Simulation summary

HSE06+D3(BJ) gives AsSe2S3F in P1 (remark: doubtful: it relaxed to a cell whose proportions differ from the given one's by over 8%) a bulk modulus K of 15 GPa.
vdW-DF3-opt2 gives orthorhombic Zr<sub>2</sub>MoWGe<sub>4</sub>Si<sub>4</sub> in C222 a cell volume per atom of 15.8 Å3/atom.
SG4 gives BaSr2CaSe3S in Pm (remark: doubtful: it includes the strain energy of another functional's geometry) a ΔE<sub>f</sub> of -1.97 eV per atom.
r2SCAN predicts that face-centered cubic V has a crystal density of 6.147 g/cm3, a mean distance to the closest neighbouring atom of 2.690 Å, an a of 3.804 Å and a minimum pair distance r<sub>min</sub> around V sites of 2.690 Å. When V (bcc, Im-3m) is measured, the density is 5.96 g/cm³ (298 K).